Simulation summary

Q: What does DFT-r2SCAN give for an In atom (bonded to 6 O; 2.45 Å from the defect) at interstitial H (charge +1; as a hydroxyl; nearest metals Zn at 2.2 Å, In at 2.4 Å, In at 2.6 Å, Ga at 2.6 Å and In at 2.9 Å) in amorphous In-Ga-Zn oxide (In:Ga:Zn = 3:1:1) (remark: not checked against measurements; a learned potential made the glass; without the cell's charged background, about 0.2 eV higher per unit of positive charge; with the core hole its sign may differ)?
A: The In 1s binding energy shift in the initial-state approximation, relative to the In mean in the pristine film is 0.00 eV and the change in the atom's initial-state In 1s binding energy on introducing the defect is 0.10 eV.

Q: What does DFT-r2SCAN give for an In atom (bonded to 5 O; to 6 O without the defect; 2.61 Å from the defect) at an O vacancy (charge +2; the missing O was bonded to 3 In and 1 Zn; nearest metals In at 2.3 Å, In at 2.3 Å, In at 2.6 Å, Zn at 2.7 Å and In at 3.3 Å) in amorphous In-Zn oxide (In:Zn = 2:1) (remark: not checked against measurements; a learned potential made the glass; includes a lasting rearrangement of the glass; without the cell's charged background, about 0.2 eV higher per unit of positive charge; with the core hole its sign may differ)?
A: The In 1s binding energy shift in the initial-state approximation, relative to the In mean in the pristine film is 0.10 eV and the change in the atom's initial-state In 1s binding energy on introducing the defect is 0.28 eV.

Q: What does DFT-r2SCAN give for an In atom (bonded to 5 O; 3.57 Å from the defect) at an O vacancy holding one H (charge -1; as H on metal; the missing O was bonded to 2 In and 2 Zn; nearest metals Zn at 1.9 Å, In at 2.1 Å, Zn at 2.4 Å, In at 2.5 Å and Zn at 2.9 Å) in a-In-Zn-O (cation ratio In:Zn = 1:2) (remark: not checked against measurements; a learned potential made the glass; it may ionize in a larger cell; metals trap two of the electrons, and in HSE06 such forms are almost never as stable as charge +1; includes a lasting rearrangement of the glass; without the cell's charged background, about 0.2 eV higher per unit of positive charge; with the core hole its sign may differ)?
A: The In 1s binding energy shift in the initial-state approximation, relative to the In mean in the pristine film is -0.14 eV and the change in the atom's initial-state In 1s binding energy on introducing the defect is 0.08 eV.

Task: estimate the DFT-r2SCAN result for an In atom (bonded to 5 O; 3.08 Å from the defect) at interstitial H (charge -1; as a hydroxyl; nearest metals In at 2.5 Å, Ga at 2.7 Å, In at 2.8 Å, In at 2.8 Å and In at 3.1 Å) in a-In-Ga-O (cation ratio In:Ga = 3:1) (remark: not checked against measurements; a learned potential made the glass; metals trap two of the electrons, and in HSE06 such forms are almost never as stable as charge +1; without the cell's charged background, about 0.2 eV higher per unit of positive charge; with the core hole its sign may differ).
Answer: In 1s binding energy shift in the initial-state approximation, relative to the In mean in the pristine film 0.19 eV and change in the atom's initial-state In 1s binding energy on introducing the defect 0.01 eV

Task: estimate the DFT-r2SCAN result for an In atom (bonded to 6 O; 3.75 Å from the defect) at interstitial H (charge -1; as a hydroxyl; nearest metals Zn at 2.3 Å, Zn at 2.4 Å, Zn at 2.5 Å, Zn at 2.6 Å and In at 2.8 Å) in a-InGaZnO (In:Ga:Zn = 2:1:3) (remark: not checked against measurements; a learned potential made the glass; metals trap two of the electrons, and in HSE06 such forms are almost never as stable as charge +1; includes a lasting rearrangement of the glass; without the cell's charged background, about 0.2 eV higher per unit of positive charge; with the core hole its sign may differ).
Answer: In 1s binding energy shift in the initial-state approximation, relative to the In mean in the pristine film -0.06 eV and change in the atom's initial-state In 1s binding energy on introducing the defect 0.12 eV

Q: What does DFT-r2SCAN give for an In atom (bonded to 6 O; 2.64 Å from the defect) at an O vacancy (charge 0; the missing O was bonded to 2 In and 1 Ga; nearest metals In at 1.6 Å, Ga at 1.7 Å, In at 2.6 Å, In at 3.3 Å and In at 3.6 Å) in a-In-Ga-O (cation ratio In:Ga = 2:1) (remark: not checked against measurements; a learned potential made the glass; with the core hole its sign may differ)?
A: The In 1s binding energy shift in the initial-state approximation, relative to the In mean in the pristine film is 0.42 eV and the change in the atom's initial-state In 1s binding energy on introducing the defect is 0.47 eV.

Q: What does DFT-r2SCAN give for an In atom (bonded to 6 O; 3.55 Å from the defect) at an O vacancy (charge +2; the missing O was bonded to 3 In; nearest metals In at 2.3 Å, In at 2.5 Å, In at 3.0 Å, In at 3.6 Å and In at 3.7 Å) in a-In-Zn-O (cation ratio In:Zn = 5:1) (remark: not checked against measurements; a learned potential made the glass; includes a lasting rearrangement of the glass; without the cell's charged background, about 0.2 eV higher per unit of positive charge; with the core hole its sign may differ)?
A: The In 1s binding energy shift in the initial-state approximation, relative to the In mean in the pristine film is -0.22 eV and the change in the atom's initial-state In 1s binding energy on introducing the defect is 0.00 eV.

Task: estimate the DFT-r2SCAN result for an In atom (bonded to 5 O; to 6 O without the defect; 3.79 Å from the defect) at interstitial H (charge +1; as a hydroxyl; nearest metals Zn at 2.3 Å, Zn at 2.5 Å, In at 2.6 Å, In at 2.9 Å and Zn at 2.9 Å) in a-In-Zn-O (cation ratio In:Zn = 1:3) (remark: not checked against measurements; a learned potential made the glass; includes a lasting rearrangement of the glass; without the cell's charged background, about 0.2 eV higher per unit of positive charge; with the core hole its sign may differ).
Answer: In 1s binding energy shift in the initial-state approximation, relative to the In mean in the pristine film -0.10 eV and change in the atom's initial-state In 1s binding energy on introducing the defect -0.07 eV

Task: estimate the DFT-r2SCAN result for an In atom (bonded to 6 O; 3.50 Å from the defect) at interstitial H (charge -1; as a hydroxyl; nearest metals Ga at 2.7 Å, Zn at 2.7 Å, In at 2.8 Å, In at 3.0 Å and In at 3.2 Å) in amorphous In-Ga-Zn oxide (In:Ga:Zn = 10:1:1) (remark: not checked against measurements; a learned potential made the glass; it may ionize in a larger cell; metals trap two of the electrons, and in HSE06 such forms are almost never as stable as charge +1; includes a lasting rearrangement of the glass; without the cell's charged background, about 0.2 eV higher per unit of positive charge; with the core hole its sign may differ).
Answer: In 1s binding energy shift in the initial-state approximation, relative to the In mean in the pristine film 0.34 eV and change in the atom's initial-state In 1s binding energy on introducing the defect 0.37 eV

Q: What does DFT-r2SCAN give for an In atom (bonded to 5 O; 3.09 Å from the defect) at interstitial H (charge +1; as a hydroxyl; nearest metals In at 2.6 Å, In at 2.7 Å, In at 2.7 Å, In at 3.0 Å and In at 3.1 Å) in amorphous In-Ga-Zn oxide (In:Ga:Zn = 4:1:1) (remark: not checked against measurements; a learned potential made the glass; without the cell's charged background, about 0.2 eV higher per unit of positive charge; with the core hole its sign may differ)?
A: The In 1s binding energy shift in the initial-state approximation, relative to the In mean in the pristine film is 0.28 eV and the change in the atom's initial-state In 1s binding energy on introducing the defect is 0.03 eV.

Task: estimate the DFT-r2SCAN result for an In atom (bonded to 5 O; 3.34 Å from the defect) at an O vacancy (charge +2; the missing O was bonded to 4 In; nearest metals In at 2.2 Å, In at 2.4 Å, In at 2.6 Å, Ga at 2.7 Å and In at 2.8 Å) in a-InGaZnO (In:Ga:Zn = 2:3:1) (remark: not checked against measurements; a learned potential made the glass; without the cell's charged background, about 0.2 eV higher per unit of positive charge; with the core hole its sign may differ).
Answer: In 1s binding energy shift in the initial-state approximation, relative to the In mean in the pristine film 0.03 eV and change in the atom's initial-state In 1s binding energy on introducing the defect 0.22 eV

Task: estimate the DFT-r2SCAN result for an In atom (bonded to 5 O; to 6 O without the defect; 2.66 Å from the defect) at an O vacancy holding two H (charge +2; as one H on metal and a hydroxyl; the missing O was bonded to 1 In, 2 Ga and 1 Zn; nearest metals Ga at 1.7 Å, Zn at 2.0 Å, In at 2.2 Å, Ga at 2.9 Å and In at 3.8 Å) in a-InGaZnO (In:Ga:Zn = 2:1:1) (remark: not checked against measurements; a learned potential made the glass; without the cell's charged background, about 0.2 eV higher per unit of positive charge; with the core hole its sign may differ).
Answer: In 1s binding energy shift in the initial-state approximation, relative to the In mean in the pristine film 0.33 eV and change in the atom's initial-state In 1s binding energy on introducing the defect 0.10 eV

Q: What does DFT-r2SCAN give for an In atom (bonded to 5 O; 2.74 Å from the defect) at interstitial H (charge -1; as a hydroxyl; nearest metals In at 2.3 Å, In at 2.7 Å, In at 2.7 Å, In at 2.8 Å and In at 3.1 Å) in non-crystalline In₂O₃ (remark: not checked against measurements; a learned potential made the glass; it may ionize in a larger cell; metals trap two of the electrons, and in HSE06 such forms are almost never as stable as charge +1; includes a lasting rearrangement of the glass; without the cell's charged background, about 0.2 eV higher per unit of positive charge; with the core hole its sign may differ)?
A: The In 1s binding energy shift in the initial-state approximation, relative to the In mean in the pristine film is -0.30 eV and the change in the atom's initial-state In 1s binding energy on introducing the defect is -0.21 eV.

Task: estimate the DFT-r2SCAN result for an In atom (bonded to 5 O; 3.81 Å from the defect) at an O vacancy with one H 2.6 Å away (charge -1; as H on metal; the missing O was bonded to 1 In, 1 Ga and 1 Zn; the metals nearest to the vacant site are In at 1.5 Å, Ga at 1.6 Å, Ga at 2.6 Å, Ga at 3.5 Å and Ga at 3.6 Å) in non-crystalline InGaZnO₄ (remark: not checked against measurements; a learned potential made the glass; the structure isn't a minimum in HSE06; metals trap two of the electrons, and in HSE06 such forms are almost never as stable as charge +1; without the cell's charged background, about 0.2 eV higher per unit of positive charge; with the core hole its sign may differ).
Answer: In 1s binding energy shift in the initial-state approximation, relative to the In mean in the pristine film 0.10 eV and change in the atom's initial-state In 1s binding energy on introducing the defect 0.01 eV

Q: What does DFT-r2SCAN give for an In atom (neighbours O at 2.08, 2.08, 2.13, 2.19 and 2.23 Å; nearest metal Ga at 3.00 Å; 2.73 Å from the defect) at interstitial H (charge +1; as a hydroxyl; nearest metals Ga at 2.3 Å, Ga at 2.5 Å, In at 2.7 Å, In at 2.8 Å and Ga at 3.3 Å) in a-In-Ga-O (cation ratio In:Ga = 1:1) (remark: not checked against measurements; a learned potential made the glass; includes a lasting rearrangement of the glass; without the cell's charged background, about 0.2 eV higher per unit of positive charge; with the core hole its sign may differ)?
A: The In 1s binding energy shift in the initial-state approximation, relative to the In mean in the pristine film is 0.50 eV and the change in the atom's initial-state In 1s binding energy on introducing the defect is 0.28 eV.

Q: What does DFT-r2SCAN give for an In atom (bonded to 6 O; 2.68 Å from the defect) at interstitial H (charge -1; as H on metal; nearest metals Ga at 1.5 Å, In at 2.7 Å, Ga at 2.8 Å, Ga at 3.5 Å and Ga at 3.6 Å) in amorphous In-Ga oxide (In:Ga = 1:2) (remark: not checked against measurements; a learned potential made the glass; usually not the lowest form at this charge; includes a lasting rearrangement of the glass; without the cell's charged background, about 0.2 eV higher per unit of positive charge; with the core hole its sign may differ)?
A: The In 1s binding energy shift in the initial-state approximation, relative to the In mean in the pristine film is 0.38 eV and the change in the atom's initial-state In 1s binding energy on introducing the defect is 0.64 eV.

Task: estimate the DFT-r2SCAN result for an In atom (bonded to 5 O; 3.78 Å from the defect) at an O vacancy holding two H (charge +2; as one H on metal and a hydroxyl; the missing O was bonded to 2 In, 1 Ga and 1 Zn; nearest metals Zn at 1.8 Å, Ga at 1.9 Å, In at 2.8 Å, In at 2.8 Å and In at 3.2 Å) in a-InGaZnO (In:Ga:Zn = 3:2:1) (remark: not checked against measurements; a learned potential made the glass; without the cell's charged background, about 0.2 eV higher per unit of positive charge; with the core hole its sign may differ).
Answer: In 1s binding energy shift in the initial-state approximation, relative to the In mean in the pristine film 0.00 eV and change in the atom's initial-state In 1s binding energy on introducing the defect -0.01 eV

Q: What does DFT-r2SCAN give for an In atom (bonded to 5 O; 3.19 Å from the defect) at an O vacancy with one H 2.8 Å away (charge -1; as H on metal; the missing O was bonded to 3 In; the metals nearest to the vacant site are In at 1.9 Å, In at 2.0 Å, In at 2.5 Å, In at 3.1 Å and In at 3.2 Å) in a-InGaZnO (In:Ga:Zn = 4:2:3) (remark: not checked against measurements; a learned potential made the glass; metals trap two of the electrons, and in HSE06 such forms are almost never as stable as charge +1; without the cell's charged background, about 0.2 eV higher per unit of positive charge; with the core hole its sign may differ)?
A: The In 1s binding energy shift in the initial-state approximation, relative to the In mean in the pristine film is 0.10 eV and the change in the atom's initial-state In 1s binding energy on introducing the defect is 0.15 eV.